With r2SCAN+rVV10, we obtain for a (110)-oriented surface of Ti3O3N (space group Pm-3m, no. 221) a surface energy of 1.85 J/m². With r²SCAN, we obtain for CaFe2O4-type BaGd2O4 a net moment of 0.00 μB per atom. With r²SCAN, we obtain for KGd2H2S2 (space group R-3m, no. 166) a shear modulus of 34 GPa and a Young's modulus of 84 GPa. Calculations on KSrIrTaO6 (space group F-43m, no. 216) with r²SCAN yield a density of 7.95 g/cm³, an energy above competing phases of 28 meV/atom, a cohesive energy of 5.86 eV/atom and a states at Fermi level of 0.29 per eV per atom. Calculations on TiTaC (space group R-3m, no. 166) with r²SCAN yield a density of 9.88 g/cm³, an energy above competing phases of 27 meV/atom, a cohesive energy of 7.46 eV/atom and a states at Fermi level of 0.55 per eV per atom. Calculations on Pd3Cu21Ag2Au10 (space group C2/m, no. 12) with r²SCAN yield a density of 12.82 g/cm³, an energy above competing phases of 30 meV/atom, a cohesive energy of 3.77 eV/atom and a states at Fermi level of 0.26 per eV per atom. With r²SCAN, we obtain for the (100) surface of TaVO5 (space group Pnma) a surface energy of 0.54 J/m². With r²SCAN, we obtain for RbHf5N6 (space group P-3m1) a density of 11.32 g/cm³, an energy above competing phases of 29 meV/atom, a cohesive energy of 6.82 eV/atom and a states at Fermi level of 0.17 per eV per atom. Calculations on ScAl3C3 (space group P63/mmc) with a fit to the RPA's screening (on r2SCAN's bands) yield an inverse range of the screening of 1.35 Å⁻¹. Calculations on W2TeSe3 (space group Cmce, no. 64) with HSE yield a computed least direct gap of 1.57 eV. With r²SCAN, we obtain for Ba3AlO5 (space group I4/mcm, no. 140) a net moment of 0.11 μB per atom. With RPA, on RPBE's structures, we obtain for the (010) surface of ScNiAl2 (space group Cmcm) (sites: 1) an adsorption energy of O in the RPA of -2.70 eV. With r²SCAN, we obtain for Na13Nb4O17 (space group P-1, no. 2) a shear modulus of 48 GPa. Calculations on YNiGa3Ge (space group I4mm) with RPA on RPBE's orbitals, for r2SCAN's lowest face yield a surface energy by the RPA of 1.26 J/m². Calculations on Cs2KLuH6 (space group Fm-3m, no. 225) with r²SCAN yield a net moment of 0.00 μB per atom. Calculations on Be3ScN3 (space group P63/mmc) (compare: mixture) with RPBE against the same mixture relaxed again yield an energy in RPBE above the mixture of its competing phases of 76 meV per atom. With r²SCAN, we obtain for the (131) surface of LaNiPb3 (space group Cmmm) (no spin) a surface energy of 0.60 J/m². Calculations on Zr3CuS (space group Cmcm, no. 63) with r²SCAN yield a density of 6.39 g/cm³, an energy above competing phases of 18 meV/atom, a cohesive energy of 5.59 eV/atom and a states at Fermi level of 0.97 per eV per atom. With r²SCAN, we obtain for CaY2Al6 (space group I41/amd, no. 141) a mean energy of a set of vacancies of 1.50 eV. Calculations on HfTi5N5 (space group C2/m) with r²SCAN yield a net moment of 0.00 μB per atom. Calculations on BaAc3SbTe3 (space group P4/mmm, no. 123) with r2SCAN+rVV10 yield a surface energy of the lowest termination of the easiest face of 0.40 J/m² and a work function of the lowest termination of the easiest face of 1.99 eV. Calculations on Ni22Ge7S4 (space group Amm2) with r2SCAN+rVV10 yield a volume of 12.8 Å³ per atom. Calculations on a (101)-oriented surface of Ni5CuGe2 (space group I4/mmm, no. 139) (slab: large) with the study of adsorption in HSE06 (starting from r2SCAN's structures) (remark: on one of two sides that nearly tie) yield an adsorption energy of H by HSE06 of -0.93 eV, an adsorption energy of CH3 by HSE06 of 0.31 eV and an adsorption energy of H less that of CH3 by HSE06 of -1.24 eV. Calculations on a (211)-oriented surface of Ta4Ni25 (space group I-43m, no. 217) (non-spin-polarized) with RPBE yield a surface energy of 2.04 J/m².